According to r2SCAN+rVV10 with HSE06 band edges, a bilayer with Bi₂Se₃ on top of MoSe₂ has an E_c(Bi₂Se₃) - E_c(MoSe₂) of -1.627 eV.

According to r2SCAN+rVV10 with HSE06 band edges, a bilayer with PtSe₂ on top of BiTeI has an E_c(PtSe₂) - E_c(BiTeI) of 1.231 eV.

According to r2SCAN+rVV10 with HSE06 band edges, a bilayer with BiITe on top of ZrNCl has an E_c(BiITe) - E_c(ZrNCl) of -0.206 eV.

At the r2SCAN+rVV10 with HSE06 band edges level, a bilayer with GeBi₂Te₄ on top of PtS₂ shows an E_c(GeBi₂Te₄) - E_c(PtS₂) of -0.666 eV.